{"formula": "Li2Ni3RuO8", "sg": "No. 6", "xc": "r2SCAN+U", "net moment [μB per atom]": 0.0}
{"formula": "VCoNi", "sg": "Imm2", "case": "no spin", "xc": "DFT (r2SCAN)", "volume [Å³ per atom]": 11}
{"formula": "RbNa(NO3)2", "sg": "P-6m2", "xc": "hybrid DFT (HSE06)", "computed band gap [eV]": 4.5}
{"formula": "spinel MgTi2S4", "sg": "Fd-3m", "xc": "DFT (PBE)", "density [g/cm³]": 2.97, "energy above competing phases [meV/atom]": 91, "cohesive energy [eV/atom]": 4.82, "states at Fermi level [per eV per atom]": 0.70}
{"formula": "HgBr2", "sg": "Cmc21", "xc": "rev-vdW-DF2", "net moment [μB per atom]": 0.0}
{"formula": "LaLuO2F2", "sg": "P21", "xc": "hybrid DFT (HSE06)", "volume [Å³ per atom]": 15}
{"formula": "CuPt5O8", "sg": "No. 115", "xc": "DFT (PBEsol)", "net moment [μB per atom]": 0.0}
{"formula": "Rb2MgCl4", "sg": "I4/mmm", "xc": "hybrid DFT (HSE06)", "computed least direct gap [eV]": 6.59}